Formula & Method & Remark & Result \\
\hline
amorphous Al$_2$O$_3$-SiO$_2$-K$_2$O-CaO (molar ratio 27.9:42.9:15:14.3) & r2SCAN with HSE06's shift & a learned potential made the glass & calculated E$_{Tauc}$ 5.86 eV; refractive index n at λ = 633 nm 1.550 \\
amorphous GeO$_2$-Ta$_2$O$_5$ (molar ratio 67.5:32.5) & r2SCAN meta-GGA & a learned potential made the glass & low-frequency dielectric constant 11.1 \\
amorphous Si56Ca44 oxide & r2SCAN+rVV10 & a learned potential made the glass & mass density 2.676 g/cm^3; modulus of elasticity 63.2 GPa; cation coordination number (mean) 4.88; average bond length d$_{avg}$ 2.030 Å; formation energy per atom (E$_{form}$) -3.16 eV per atom \\
amorphous Ga$_2$O$_3$/Al$_2$O$_3$-doped In$_2$O$_3$ (11 mol% Ga$_2$O$_3$ and 9 mol% Al$_2$O$_3$) & r2SCAN with HSE06's shift & a learned potential made the glass & refractive index n at λ = 633 nm 2.074 \\
amorphous Ta54Pb25Zr21 oxide & r2SCAN+rVV10 & a learned potential made the glass & mass density 7.480 g/cm^3; modulus of elasticity 75.2 GPa; cation coordination number (mean) 5.90; average bond length d$_{avg}$ 2.153 Å; formation energy per atom (E$_{form}$) -2.89 eV per atom \\
amorphous Se$_{41.6}$As$_{24}$Ge$_{24}$S$_{10.4}$ & HSE06 hybrid DFT & a learned potential made the glass & calculated E$_g$ (without band tails) 2.12 eV \\
amorphous Ta$_2$O$_5$-ZrO$_2$-Al$_2$O$_3$ (molar ratio 53.2:41.3:5.6) & r2SCAN meta-GGA & a learned potential made the glass & low-frequency dielectric constant 18.4 \\
amorphous Ta$_2$O$_5$-HfO$_2$-SiO$_2$-ZrO$_2$ (molar ratio 44.9:27.5:17.4:10.1) & r2SCAN with HSE06's shift & a learned potential made the glass & calculated E$_{Tauc}$ 4.77 eV; refractive index n at λ = 633 nm 2.006 \\
amorphous SiO$_2$-ZnO-P$_2$O$_5$ (molar ratio 68.1:25.5:6.4) & r2SCAN+rVV10 & a learned potential made the glass & mass density 2.771 g/cm^3; modulus of elasticity 63.1 GPa; cation coordination number (mean) 3.98; average bond length d$_{avg}$ 1.690 Å; formation energy per atom (E$_{form}$) -2.64 eV per atom \\
amorphous Si92Ba8 oxynitride with 34% N & r2SCAN meta-GGA & a learned potential made the glass & low-frequency dielectric constant 6.16 \\
amorphous Se$_{73}$Ge$_{21}$Sb$_6$ & r2SCAN with HSE06's shift & a learned potential made the glass; this method failed a lab check: Tauc gap, between like materials & calculated E$_{Tauc}$ 1.59 eV \\
amorphous W80Mo20 & r2SCAN meta-GGA & a learned potential made the glass & mass density 16.83 g/cm^3; mean number of nearest neighbours 12.9; average bond length d$_{avg}$ 2.888 Å; formation energy per atom (E$_{form}$) 0.393 eV per atom \\